Calculated properties

SrIr2P2 (#154), holes; r²SCAN with spin–orbit coupling (remark: The undoped crystal's own electrons and holes change the coefficient by 10 μV/K or more up to 10¹⁸ per cm³ at 300 K, up to 10²⁰ at 600 K and up to 10²⁰ at 900 K, and the second set's often at heavier doping and lower temperature too. Those values, of which some even have their sign reversed, hang on the gap, and on giving electrons and holes the same relaxation time. r2SCAN usually makes a gap too narrow. HSE06 gives these bands a gap of 0.51 eV); Seebeck coefficient S at T = 300 K and doping concentration 1e+18 cm⁻³ 431 μV/K; Seebeck coefficient S at T = 300 K and doping concentration 1e+19 cm⁻³ 395 μV/K; Seebeck coefficient S at T = 300 K and doping concentration 1e+20 cm⁻³ 211 μV/K; Seebeck coefficient S at T = 300 K and doping concentration 1e+21 cm⁻³ 68 μV/K